Si2N2O [Cmc21], Al on Si's site next to N on O's site, charge 0, spin 1, about C1 symmetry, nucleus: Si with 4 N at 1.69 to 1.75 Å, 1.75 Å from the atom with the most spin
functional: HSE06 hybrid DFT
Voronoi spin population of the atom: -0.005 electrons
s-projected spin magnetization within the atom's PAW sphere: -0.006 electrons
p-orbital spin population in the atom's PAW sphere: -0.017 electrons
d-orbital spin population in the atom's PAW sphere: 0.006 electrons

Ti5Si3 [P63/mcm], interstitial Be
functional: r2SCAN meta-GGA
remark: not checked against measurements
dissolution energy of Be, referenced to bulk Be: 0.84 eV

gas-phase reaction of RhCl₃ with Al(N(CH₃)₂)3 giving Rh(N(CH₃)₂)Cl₂ and Al(N(CH₃)₂)2Cl by ligand exchange
functional: r2SCAN-D4//ωB97X-D3(BJ)
remark: not checked against measurements; a ground state's spin is unsure; spin-contaminated
H(TS) − ΣH(isolated starting reactants) at 298 K for step 2 of 2 on the singlet path: -168.8 kJ mol⁻¹

cubic boron monoarsenide, Cl on the As site (Cl_{As}), neutral defect with 2 unpaired electrons
functional: r2SCAN + T-matrix
remark: not checked against measurements; leaves out scattering by the defect's spin or reorientation
lowest resonance frequency of phonon scattering from scattering phase shifts, sharp and broad resonances alike: 3.6 THz

WOF adsorbed on Si-terminated tetragonal WSi2(112) precovered with 9.6 O per nm², 1.24 nm² cell
functional: rev-vdW-DF2
remark: the surface itself rearranges; the layer rearranges into a higher form than its reference, and a lower one may exist; the layer has a lower arrangement that the search missed; the search may have missed a lower arrangement of the layer; may include a further rebuilding of the surface
net Bader charge of the adsorbate: -0.52 e
adsorption-induced work function change: 0.26 eV
ω_max of the adsorbate (harmonic): 705 cm^-1

anatase (titania), Al on the Ti site adjacent to H at an interstitial site (Al_{Ti}–Hᵢ), charge +1, spin 1/2, about Cs symmetry, nucleus: Ti with 6 O at 1.87 to 2.35 Å, 2.35 Å from the atom with the most spin
functional: PBEsol on HSE06 geometries
remark: a lower, rearranged state exists
isotropic part of the ⁴⁷Ti hyperfine tensor: 1.26 MHz
⁴⁷Ti anisotropic hyperfine coupling b (A∥ = a + 2b): -0.03 MHz
⁴⁷Ti QCC: 28.7 MHz
Voronoi spin population of the atom: -0.009 electrons

amorphous indium gallium oxide with an atomic In:Ga ratio of 1:2, O atom (bonded to 3 Ga; to 1 In and 2 Ga without the defect; 2.58 Å from the defect) at an O vacancy (charge +2; the missing O was bonded to 1 In and 2 Ga; nearest metals Ga at 2.1 Å, Ga at 2.4 Å, Ga at 2.8 Å, In at 3.2 Å and Ga at 3.4 Å)
functional: HSE06 on r2SCAN geometries
remark: such values missed their lab check; a learned potential made the glass; includes a lasting rearrangement of the glass
¹⁷O C_Q: 6.49 MHz

a-InGaZnO₄ (low density, 5.53 g/cc), In atom (neighbours O at 2.13, 2.17 and 2.17 Å; H at 2.04 Å; nearest metal Ga at 3.35 Å; 2.04 Å from the defect) with the most spin in its sphere at an O vacancy holding one H (charge 0; as H on metal; the missing O was bonded to 4 In; nearest metals In at 2.2 Å, In at 2.3 Å, In at 2.6 Å, In at 2.7 Å and Ga at 3.6 Å)
functional: HSE06 on r2SCAN geometries
remark: not checked against measurements; a learned potential made the glass; this method's Ga and In couplings were 30 to 70% too small in two measured radicals; the isotropic part lacks core polarization; this form is never the stable one in HSE06
isotropic hyperfine constant A_iso of ¹¹⁵In: 6664 MHz
¹¹⁵In hyperfine coupling tensor principal component (smallest in magnitude): 6584 MHz
¹¹⁵In HFCC (intermediate-magnitude principal component): 6594 MHz
¹¹⁵In hyperfine interaction along the principal axis of strongest coupling: 6815 MHz

free-standing Hf₀.₅Zr₀.₅O₂ slab (parent phase: tetragonal P42/nmc, orientation: (100), cation layers: 8), hkl relative to a 3.6 Å × 3.6 Å × 5.2 Å cell, alternating Hf and Zr cation planes, each surface covered with 5 H₂O per 37 Å² cell
functional: PBEsol on r2SCAN+rVV10 geometries
remark: the same calculation in r2SCAN+rVV10 missed its lab check; the bare film is only metastable; it may have no barrier to the lower form; only metastable
average adsorption energy E_ads per H₂O molecule, referenced to the clean slab (negative if favourable): -1.141 eV

amorphous InGaZnO_x (In/Ga/Zn molar ratio 1/4/1), O atom (of those within 4 Å) whose 1s level changes most at an O vacancy (charge 0)
functional: LAK on r2SCAN geometries
remark: such values missed their lab check; a learned potential made the glass; some sites may ionize in a larger cell; some sites include a lasting rearrangement of the glass
mean absolute ¹⁷O NQCC (C_Q) of 32 oxygen sites: 4.22 MHz
32-site minimum of the magnitude of C_Q = eQV_zz/h for O-17: 0.85 MHz
¹⁷O NMR quadrupolar coupling magnitude abs(C_Q), highest of 32 sites: 6.75 MHz
1σ width of the distribution of oxygen-17 quadrupolar coupling (C_Q) magnitudes over 32 sites: 1.35 MHz
mean absolute value of C_Q(O-17) over the 8 sites bonded to 3 Ga: 4.76 MHz
8-site mean of the magnitude of C_Q = eQV_zz/h for O-17 bound to 1 In and 2 Ga: 4.75 MHz

a-SiO₂ surface at a coverage of 4.1 OH/nm², band of the C-H stretch of CH2 bonded to C and N (mixed with the antisymmetric C-H stretch of CH2 bonded to two C; the highest in wavenumber of 3 such; 2 modes per cell) at the reacting site after the step O-H* + SiMe3(NC4H8) → O-SiMe2(NC4H8)* + CH4, computational cell 1.5 nm² in area
functional: r2SCAN+rVV10
remark: not checked against measurements; one small patch, and a learned potential made the glass; the product may have lower forms
per-cell infrared absorption intensity for light polarized normal to the surface: 2.8 km/mol

clean Rh(111), C atom (in C5H7O2; bonded to 3 H and C; one of 2 alike) of the adsorbed product of the step Cu(acac)2 → Cu(acac)* + acac*, surface coverage 1.01 nm⁻²
functional: r2SCAN ΔSCF on r2SCAN+rVV10 geometries
remark: not checked against measurements; the product may have lower forms
XPS chemical shift of C 1s vs. C bonded to 4 H in CH₄(g) (adsorbate-free surface work function added): -1.66 eV
carbon 1s chemical shift (initial-state part, relative to carbon bonded to 4 H in CH₄ vapour, after adding the work function of the surface without adsorbates): 1.43 eV
final-state (FS) term of the C 1s CLS (ref. C bound to 4 H in CH₄ gas, adsorbate-free surface WF added): -3.09 eV

interstitial B at the coincidence interface of Si-terminated NiSi2(111) with N-terminated TiN(111), one solute atom per 0.88 nm², matched at 7:12 surface cells, rotated by 10.9°, TiN strained by -2.8% and -2.8%
functional: r2SCAN meta-GGA
remark: not checked against measurements; an idealized interface, with no sites tried inside the TiN; the conductor would break within itself first; the fracture surfaces are metastable
interstitial-solute segregation energy to the TiN fracture surface from bulk NiSi₂ (negative for favorable segregation): -6.21 eV

monoclinic zirconium oxide, Cl on the O site adjacent to N on the O site (Cl_{O}–N_{O}), charge +1, spin 1/2, on the O site with 3 Zr at a mean 2.09 Å and the O site with 3 Zr at a mean 2.09 Å, about C1 symmetry, nucleus: Cl with 3 Zr at 2.42 to 2.63 Å and 3 O at 2.65 to 2.71 Å, part of the defect, 2.8 Å from the atom with the most spin
functional: HSE06 hybrid DFT
remark: this charge is never the stable one
quadrupolar coupling constant CQ of chlorine-35: 9.41 MHz
η: 0.89
Voronoi spin population of the atom: 0.001 electrons
p-orbital spin population in the atom's PAW sphere: 0.002 electrons

clean (110) surface of InP, C atom (bonded to O and 2 C) of intact adsorbed hexafluoroacetylacetone (enol), surface coverage 0.68 nm⁻²
functional: r2SCAN ΔSCF on r2SCAN+rVV10 geometries
remark: not checked against measurements
chemical shift in C 1s binding energy against C bonded to O and 2 C in gaseous 1,1,1,5,5,5-hexafluoro-2,4-pentanedione (bonds of 1.23, 1.43 and 1.54 Å to heavy atoms): -3.38 eV
initial-state part of the C 1s shift (relative to C bonded to O and 2 C in gaseous Hhfac, 1.23, 1.43 and 1.54 Å from its heavy neighbours): -1.40 eV
final-state (screening) part of the C 1s shift (relative to C bonded to O and 2 C in gaseous Hhfac, 1.23, 1.43 and 1.54 Å from its heavy neighbours): -1.98 eV

α-Al₂O₃(0001) (hydroxylated, bridging OH: 15.3 nm⁻²), band of the O-H stretch of OH bonded to Hf (3 modes per cell) at the reacting site before the step O-H* + O-Hf(OH)3* → (O)2Hf(OH)2* + H2O (earlier: HfCl4 binds at O-H and loses Cl as HCl, then H2O replaces the grafted group's Cl with OH, releasing HCl (three times)), computational cell 1.4 nm² in area
functional: GGA-PBEsol
mean length of the bonds involved in the stretch: 0.969 Å

wurtzite aluminium nitride [P6₃mc], Zr on the Al site (Zr_{Al}), charge 0, spin 1/2, about Cs symmetry, nucleus: Zr with 5 N at 2.06 to 2.74 Å, part of the defect and with the most spin
functional: r2SCAN on HSE06 geometries
remark: not checked against measurements
quadrupole interaction constant eQV_zz/h for zirconium-91: -22.2 MHz

MgO [Fm-3m], S on O's site, charge +1, spin 1/2, about D2h symmetry
functional: DD-PBE0 on HSE06 geometries
N↑ − N↓ summed over all Mg atoms: 0.03 electrons
N↑ − N↓ summed over all O atoms: 0.44 electrons
N↑ − N↓ summed over all S atoms: 0.53 electrons

amorphous In-Zn oxide (In:Zn = 1:3), Zn atom (bonded to 4 O; 2.83 Å from the defect) at an O vacancy (charge +2; the missing O was bonded to 1 In and 2 Zn; nearest metals Zn at 2.2 Å, In at 2.2 Å, Zn at 2.2 Å, Zn at 2.5 Å and Zn at 2.8 Å)
functional: LAK on r2SCAN geometries
remark: such values missed their lab check; a learned potential made the glass
⁶⁷Zn quadrupolar coupling constant C_Q: 14.9 MHz

one chlorine atom introduced into the amorphous Ir₄₅Ta₅₅ structure, in one cell, at the most stable site, with nearby atoms Ta 2.47, Ta 2.53, Ta 2.55, Ir 2.65, Ta 2.70 Å away
functional: r2SCAN meta-GGA
remark: a most stable site has a host atom moved to another place, and a lower one may have been missed; a learned potential made the glass
net Bader charge of the chlorine atom: -0.80 e
rough estimate of the partial volume of chlorine: 17.5 Å³
largest single-atom displacement in the host matrix (species: Ir): 2.58 Å

S-doped SiGe (F-43m, 6.25% of Ge sites substituted, 1.5×10²¹ cm⁻³), chemically ordered alloy, periodic neutral impurities, r2SCAN lattice of the undoped host, spin-orbit coupling neglected
functional: r2SCAN meta-GGA
remark: not checked against measurements; its carriers are neither clearly free nor bound
computed mean in-gap impurity-band position ⟨EIB⟩ − E_VBM: 0.85 eV
computed minimum energy E_min of the impurity-derived gap states (vs. VBM): 0.37 eV
computed top of the impurity band in the band gap, measured from the valence band maximum: 1.05 eV
electron occupancy of the impurity band in the bandgap: 96 %
proportion of the impurity-induced gap states residing on sulfur: 15 %
combined contribution of the sites adjacent to the S dopant to the in-gap defect band: 36 %

hafnium metal [P6₃/mmc], F interstitial migration, at the top of the highest barrier on the 3D diffusion pathway, 3 Hf neighboring F
functional: r2SCAN meta-GGA
F Bader charge: -0.88 e
F Bader volume: 9.5 Å³

Ti(CH3)Cl3 adsorbed on Si-terminated C54-TiSi2(111) precovered with 17.6 Ti per nm², 1.36 nm² cell
functional: optB88-vdW//rev-vdW-DF2
remark: the same calculation in rev-vdW-DF2 missed its lab check on clean surfaces; the program warned about an electronic state; it may split as it lands
ΔE_ads (negative for stable adsorption): -5.51 eV

In₂O₃ with an amorphous structure, O atom (bonded to 4 In at 2.06 to 2.59 Å), quenched structure 5, no defects
functional: LAK on r2SCAN geometries
remark: such values missed their lab check; a learned potential made the glass
¹⁷O C_Q: -2.12 MHz

otherwise bare Si(001)-(2×1), reaction SiH2Cl* → SiH2* + Cl* (decomposition of an adsorbed fragment; the group's Cl moves to a surface Si atom that is three or more bonds from its site, and its Si atom bonds to a surface Si atom that is two bonds from its site) at the two atoms of one dimer (Si-SiH2Cl and Si-Cl), slab model with a 2.36 nm² lateral cell
functional: r2SCAN+rVV10
remark: this method missed its lab check on barriers; a state with two lone dangling bonds may have a lower, spin-polarized form; the reference surface relaxed to a lower form
activation energy: 0.56 eV
ΔE‡_rev: 1.17 eV

amorphous ZnSnO3, reaction Zn-O + H2O → Zn-OH + H-O of one molecule with one Zn-O bond, at one 2.01 Å bond picked for a low transition state, with the attacked Zn bonded to 4 O, and the leaving O to 2 Sn and 1 Zn at angles of 98° and 132° to the bond
functional: r2SCAN+rVV10
remark: this method missed its lab check on reaction energies; a learned potential made the glass; other bonds change too; the search is unsure in glasses with a metal; includes a lasting rearrangement of the glass
energy of reaction from the separated gas molecule and glass, negative when energetically favored: -0.29 eV

one In atom on free-standing monolayer h-BN with a single B vacancy, at 4% biaxial tension
functional: r2SCAN+rVV10
remark: this method missed its lab check
E_ads at the most favorable site, referenced to the isolated atom, positive for binding: 6.46 eV
ETS − E_free atom for penetration through the sheet: -6.20 eV
energy relative to bulk In at its deepest site: -3.82 eV
transition-state energy for passing through the sheet, relative to bulk In: -3.56 eV
ΔE at the most stable site, relative to an adatom on the defect-free sheet: -6.11 eV
energy change from an adatom on the pristine sheet to the transition state for crossing the sheet: -5.85 eV

Ruddlesden-Popper Sr4Ti3O10 with 4 Ba for Sr in 2 formula units, lowest arrangement found, stress-free, space group Fmm2, the ideal Ruddlesden-Popper cell's axes a ≤ b
functional: GGA-PBEsol
remark: not checked against measurements; functionals disagree on whether it's polar; the cell is polar, so this may be a frozen ferroelectric's response; includes local shifts around the defects
ionic dipole moment per unit volume from formal charges: 8.3 μC/cm2

Ge(100)-(2×1) with coadsorbed SH and H (one pair per dimer, all SH along one edge of the dimer row), band of the Mo-O stretch of O bonded to Mo (the higher in wavenumber of 2 such; one mode per cell) at the reacting site after the step S-H* + MoO2Cl2 → S-MoO2Cl* + HCl, computational cell 1.3 nm² in area
functional: r2SCAN+rVV10
remark: not checked against measurements; the product may have lower forms
per-cell infrared absorption intensity for light polarized normal to the surface: 44 km/mol

HfO2 [Pca21], Y on Hf's site next to a vacancy of O, charge 0, spin 1/2, on the O site with 3 Hf at a mean 2.10 Å, about C1 symmetry, nucleus: Hf with 7 O at 2.04 to 2.26 Å, 3.51 Å from the atom with the most spin
functional: HSE06 hybrid DFT
remark: hardly checked against measurements for such a metal; the electron may be partly the host's own; the orbital term is left out, and may be large; the isotropic part lacks core polarization
A_iso(¹⁷⁷Hf): 19.8 MHz
¹⁷⁷Hf anisotropic hyperfine parameter b (A∥ = a + 2b): 0.58 MHz

4H-carborundum, K on the Si site (K_{Si}), 4H, Si(k) site, charge state +1, 2 unpaired electrons, free-carrier scattering neglected, defect concentration 1 × 10²⁰ cm⁻³, directionally averaged
functional: PBEsol (partly with r2SCAN force constants) + T-matrix and Boltzmann transport
remark: the same calculation in r2SCAN missed its lab check on dopants that give free carriers; the defect's scattering is probably a little low; leaves out scattering by the defect's spin or reorientation; from a small supercell, whose images affect the defect strongly
phononic thermal conductivity kph at 200 K: 174 W/mK
phononic thermal conductivity kph at 400 K: 95.9 W/mK
phononic thermal conductivity kph at 600 K: 70.6 W/mK

iridium dioxide [P4₂/mnm], Ti interstitial migration
functional: RPBE on r2SCAN geometries
remark: not checked against measurements; a structure wasn't relaxed in its final electronic state
energy barrier for migration parallel to [001]: 0.03 eV
barrier to long-range 3D migration: 1.29 eV
solution energy at the highest saddle point, relative to bulk Ti: -1.46 eV